Simulation summary

r2SCAN on HSE06 geometries gives silicon-site boron neighboring a silicon monovacancy in zinc-blende silicon carbide (3C polytype, charge -1, spin 1, about Cs symmetry, nucleus: Si with 4 C at 1.85 to 1.90 Å, 3.72 Å from the atom with the most spin, mean of 4 alike) (remark: the ground state is unsure; may be spin-contaminated; the isotropic part lacks core polarization) an isotropic ²⁹Si hyperfine coupling a of 14.7 MHz and an axial ²⁹Si hyperfine coupling b (A∥ = a + 2b) of 0.30 MHz.